Q: What does PBEsol+U give for orthorhombic Mg2NiS2O2 (space group Cmmm)?
A: The density of states within about 0.4 eV of the Fermi level is 0.227 states/eV per atom, the spin polarisation near the Fermi level is -1.25 % and the largest spin moment on one atom is 1.537 μB.

Task: estimate the r2SCAN+rVV10 result for orthorhombic MnFe3Ni8 (space group F222).
Answer: density of states within about 0.4 eV of the Fermi level 0.680 states/eV per atom, spin polarisation near the Fermi level -57.23 % and largest spin moment on one atom 3.558 μB

Task: estimate the r2SCAN result for a Cr-for-vanadium substitution (site 2 of 2) in monoclinic V3Mo8 (space group C2/m) (1-in-9 replacement).
Answer: density of states within about 0.4 eV of the Fermi level 0.542 states/eV per atom

Q: What does PBEsol give for a neutral Ge-on-Sn antisite defect (site 1 of 2) in monoclinic Sn2Si6C7Ge (space group Cm) (32 atoms/cell)?
A: The density of states within about 0.4 eV of the Fermi level is 0.087 states/eV per atom.

Q: What does LDA give for monoclinic TiSe3 (titanium triselenide) (space group P2_1/m)?
A: The density of states within about 0.4 eV of the Fermi level is 0.199 states/eV per atom.

Task: estimate the r2SCAN result for Fe6CoPt2Ni (space group P4mm).
Answer: density of states within about 0.4 eV of the Fermi level 0.604 states/eV per atom, spin polarisation near the Fermi level -55.37 % and largest spin moment on one atom 3.230 μB

Task: estimate the PBEsol result for tetragonal Zr3Pd2In (space group P4/mmm).
Answer: density of states within about 0.4 eV of the Fermi level 0.890 states/eV per atom

Task: estimate the HSE12s result for In substituting for Sn in MgAg2Sn (space group P4/mmm) (1 in 8).
Answer: density of states within about 0.4 eV of the Fermi level 0.257 states/eV per atom